Simulation summary

alpha-quartz SiO2 [P3221], Ge on Si's site next to Mg on Si's site, in its lowest form at each charge | HSE06 (remark: not checked against measurements) | relaxation volume at charge -1, Fermi level at the top of the valence band 15.8 Å3 | V_rel (q = -1, EF = CBM) -1.0 Å3
zinc-blende GaAs, complex formed by interstitial H and Ga-site Mg, lowest-energy configuration for each charge state | r2SCAN | V_rel (q = 0) 16.1 Å3 | lowest (most negative or least positive) strain derivative of the formation energy among defect orientations, (001) biaxial tension, q = 0 -92 meV/% | (dE_f/dε_∥)_max over orientations, (001) biaxial strain, tension positive, q = 0 -67 meV/% | strain derivative of the defect formation energy for uniaxial stress along [110] (tensile strain positive), charge state 0, minimum over defect orientations -46 meV/% | maximum ∂E_form/∂ε over orientations, uniaxial tension along [110] with lateral relaxation, charge state 0 -20 meV/%
monoclinic ZrO2 [P2_1/c], complex formed by Zr-site Ti and O-site N, lowest-energy configuration for each charge state | DD-r²SCAN (remark: not checked against measurements) | relaxation volume at charge +2, Fermi level at the top of the valence band -3.3 Å3 | V_rel (q = +2, EF = CBM) -2.6 Å3
molybdenum nitride MoN [Pnma], interstitial S, other low-energy position, S in place of a host N pushed off-site, S neighbors Mo ×6 and N ×7, S offset 0.08 Å from the nearest regular N lattice site | r2SCAN (remark: rough, from a coarse k-mesh) | trace of the relaxation volume tensor 20.1 Å3
monoclinic HfO2 [P2_1/c], complex formed by interstitial F and O-site S, lowest-energy configuration for each charge state | DD-r²SCAN (remark: not checked against measurements) | relaxation volume at charge +1, Fermi level at the top of the valence band 16.1 Å3 | V_rel (q = +1, EF = CBM) 17.4 Å3 | sensitivity of the defect formation energy to biaxial tensile strain in the (001) plane, charge state +1, electron chemical potential at the VBM -111 meV/% | rate of change of formation energy with axial tensile strain, stress applied along [100] only, charge +1, electron chemical potential at the valence band maximum -84 meV/%
cubic Sc2O3 [Ia-3], Mg on Sc's site next to interstitial H, in its lowest form at each charge | r2SCAN (remark: the pair may not be bound; not checked against measurements) | relaxation volume at charge -2, Fermi level at the top of the valence band 3.0 Å3 | V_rel (q = -2, EF = CBM) 0.3 Å3 | min. slope of formation energy vs. (001) biaxial tensile strain across orientational variants of the defect, q = -2, EF = VBM -44 meV/% | max. slope of formation energy vs. (001) biaxial tensile strain across orientational variants of the defect, q = -2, EF = VBM -31 meV/% | strain derivative of the defect formation energy for uniaxial stress along [110] (tensile strain positive), charge state -2, EF at the VBM, minimum over defect orientations -28 meV/% | maximum strain derivative of the defect formation energy over orientations, uniaxial tension along [110], charge state -2, Fermi level at the VBM 4 meV/%
HfZrO4 [Pc], Al on Zr's site next to W on Hf's site, an ordered alloy, in its lowest form at each charge | DD-r²SCAN (remark: not checked against measurements) | V_rel (q = 0) -8.5 Å3
cubic Y2O3 [Ia-3], interstitial Fe, in the lowest form on its migration path | HSE06 (remark: not checked against measurements) | relaxation volume at charge +3, Fermi level at the top of the valence band 16.5 Å3 | V_rel (q = +3, EF = CBM) 30.4 Å3
diamond cubic Si [Fd-3m], complex formed by Pt on a lattice site and Ga on a lattice site, lowest-energy configuration for each charge state | DD-r²SCAN | relaxation volume at charge +1, Fermi level at the top of the valence band 1.6 Å3 | V_rel (q = +1, EF = CBM) -1.1 Å3 | sensitivity of the defect formation energy to biaxial tensile strain in the (001) plane, charge state +1, electron chemical potential at the VBM -13 meV/% | strain derivative of the defect formation energy for uniaxial stress along [110] (tensile strain positive), charge state +1, EF at the VBM, minimum over defect orientations -11 meV/% | maximum strain derivative of the defect formation energy over orientations, uniaxial tension along [110], charge state +1, Fermi level at the VBM -1 meV/%
α-Ge, Nb on a lattice site, lowest-energy configuration for each charge state | DD-r²SCAN | V_rel (q = 0) 9.9 Å3 | lowest (most negative or least positive) strain derivative of the formation energy among defect orientations, (001) biaxial tension, q = 0 -72 meV/% | (dE_f/dε_∥)_max over orientations, (001) biaxial strain, tension positive, q = 0 -34 meV/% | strain derivative of the defect formation energy for uniaxial stress along [110] (tensile strain positive), charge state 0, minimum over defect orientations -36 meV/% | maximum ∂E_form/∂ε over orientations, uniaxial tension along [110] with lateral relaxation, charge state 0 -17 meV/%
zinc-blende ZnSe [F-43m], Zn vacancy, lowest-energy configuration for each charge state | HSE06 (remark: not checked against measurements) | relaxation volume at charge -2, Fermi level at the top of the valence band -11.4 Å3 | V_rel (q = -2, EF = CBM) -34.5 Å3 | sensitivity of the defect formation energy to biaxial tensile strain in the (001) plane, charge state -2, electron chemical potential at the VBM 38 meV/% | rate of change of formation energy with axial tensile strain, stress applied along [110] only, charge -2, electron chemical potential at the valence band maximum 19 meV/%
zinc-blende CdTe [F-43m], vacancy of Te, in its lowest form at each charge | r2SCAN (remark: not checked against measurements) | V_rel (q = 0) -24.7 Å3 | lowest (most negative or least positive) strain derivative of the formation energy among defect orientations, (001) biaxial tension, q = 0 26 meV/% | (dE_f/dε_∥)_max over orientations, (001) biaxial strain, tension positive, q = 0 71 meV/% | strain derivative of the defect formation energy for uniaxial stress along [110] (tensile strain positive), charge state 0, minimum over defect orientations 7 meV/% | maximum ∂E_form/∂ε over orientations, uniaxial tension along [110] with lateral relaxation, charge state 0 65 meV/%